crystal & theory & result \\
\hline
substitutional In on Si site 1 of plane 2, with 4 Si nearest neighbors, in sample 4 of an amorphous Ti$_{0.33}$Si$_{0.67}$ contact to Si & r²SCAN (VASP, relaxed, spin orbit: False) & segregation energy from the bulk -0.373 eV; shift of the electron barrier 0.199 eV; volume added by the dopant 5.07 Å³ \\
chemisorbed oxygen on Re(0001) with -3% lattice strain & PET-MAD (a learned potential) & O adsorption energy at 1/4 ML -4.60 eV; O adsorption energy from 1/4 to 1/2 ML -4.48 eV; O adsorption energy from 1/2 to 1 ML -3.72 eV; upright O vibration at 1/4 ML 552 cm⁻¹ \\
Zn hopping along Si⁴⁺-O-Si⁴⁺ in amorphous SiO2, model B (across 33: Si-O-Si 140°) at +7.0% strain & PET-MAD (a learned potential) & energy change in the hop 0.0815 eV; migration barrier 2.28 eV \\
a Σ3(111) grain boundary in Ir with F for its roomy atom and B for its tight atom, in a 2-fold cell & PET-MAD (a learned potential) & segregation energy per defect -0.852 eV; boundary energy -2.03 J/m²; excess volume 1.74 Å \\
sample 2 of the Ge/amorphous Ti$_{0.50}$Ge$_{0.50}$ junction with Ge replaced by S at site 9 of the film (neighbour shell of 6 Ti and 2 Ge) & PET-MAD (a learned potential, unrelaxed) & segregation energy from the bulk -1.95 eV \\
substitutional Al on Si site 1 of plane 1, with 4 Si nearest neighbors, in sample 1 of an amorphous Pt$_{0.50}$Si$_{0.50}$ contact to Si & r²SCAN (VASP, relaxed, k points: 4, spin orbit: False) & segregation energy from the bulk -0.555 eV; shift of the electron barrier 0.0798 eV; volume added by the dopant 3.27 Å³ \\
O/Ir(111) (10 L O$_{2}$ at 700 K) & kinetic Monte Carlo on r²SCAN (VASP) & oxygen coverage 0.28 ML \\
Ga for Si in plane 1 (site 1, with 2 Ge and 2 Si as neighbours) at a contact of amorphous Ti0.50(Si,Ge)0.50 on Si0.5Ge0.5, sample 13 & DFT-r2SCAN & volume added by the dopant 2.37 Å³; energy left once the dopant is taken out 0.00044 eV; volume change left once the dopant is taken out, in size 0.013 Å³ \\
O adsorbed on monolayer V on W(110) & HSE06 (our DFT code) & O adsorption energy at 1/4 ML -5.90 eV; O adsorption energy from 1/4 to 1/2 ML -4.86 eV; O adsorption energy from 1/2 to 1 ML -3.92 eV; change in work function at 1/4 ML -0.18 eV \\
tin impurity occupying germanium site 5 in plane 2, surrounded by 3 Ge and 1 Si, at an amorphous Ti$_{0.50}$(Si,Ge)0.50 contact on Si$_{0.5}$Ge$_{0.5}$ (wide sample 9) & r²SCAN (VASP, relaxed, force limit: 0.01) & segregation energy from the bulk -0.506 eV; shift of the electron barrier -0.0608 eV; volume added by the dopant -2.73 Å³ \\
a Σ3(111) grain boundary in Rh with F for its roomy atom and F for its tight atom & PET-MAD (a learned potential) & segregation energy per defect -2.08 eV; boundary energy -10.6 J/m²; excess volume 3.34 Å \\
O adsorbed on monolayer Pt on Ir/W(110) & PET-MAD (a learned potential) & O adsorption energy at 1/4 ML -1.99 eV; O adsorption energy from 1/4 to 1/2 ML -1.55 eV; O adsorption energy from 1/2 to 1 ML 0.142 eV; upright O vibration at 1/4 ML 401 cm⁻¹ \\